Computed values

According to r²SCAN+rVV10, BiThTe (#71) has an average volume per atom of 33.6 Å³/atom.